DFT (LDA) run on calcium orthostannate (Pbam), (100) slab, slab thickness = 14.3 Å (remark: doubtful: it includes the strain energy of another functional's geometry) finished: surface energy = 1.74 J/m2
r2SCAN+D3(BJ)-ATM run on Pd2Pt2Sr2P3 (I-4m2), (100) slab, slab thickness = 8.3 Å (remark: doubtful: it includes the strain energy of another functional's geometry) finished: surface energy = 1.43 J/m2
PET-OMat-S (machine-learned potential) run on Ga5NiPdSr (Imm2), (100) slab, slab thickness = 10.0 Å finished: surface energy = 0.80 J/m2
DFT-HSE06 run on CuPd2Pt (Cmcm), (110) slab, slab thickness = 10.8 Å (remark: doubtful: it includes the strain energy of another functional's geometry) finished: surface energy = 1.82 J/m2
DFT-PBEsol run on Al3Pt2La2Mg (Cm), (010) slab, slab thickness = 10.8 Å finished: surface energy = 1.32 J/m2
r2SCAN+SOC run on Ta8Sn (I4/mmm), (100) surface, 9.8 Å film (remark: doubtful: it includes the strain energy of another functional's geometry) finished: surface energy = 3.13 J/m2
DFT-r2SCAN run on CoTi3S6 (R-3), (11-20) slab, slab thickness = 5.7 Å finished: surface energy = 0.73 J/m2
mBEEF run on ScNiSn (F-43m), (110) surface, 8.6 Å film (remark: doubtful: it includes the strain energy of another functional's geometry) finished: surface energy = 1.35 J/m2
AM05 run on Ag2La2O5 (C2/m), (100) slab, slab thickness = 18.4 Å finished: surface energy = 0.59 J/m2
DFT-HSE06 run on Fe5Si (P4/mmm), (110) slab, slab thickness = 7.9 Å (remark: doubtful: it includes the strain energy of another functional's geometry) finished: surface energy = 1.82 J/m2
optB88-vdW run on TaLaN2O (Pmc21), (010) slab, slab thickness = 11.3 Å (remark: doubtful: it includes the strain energy of another functional's geometry) finished: surface energy = 1.89 J/m2
SG4 run on PtCu4Ga (P-3m1), (10-10) surface, 14.4 Å film (remark: doubtful: it includes the strain energy of another functional's geometry) finished: surface energy = 1.19 J/m2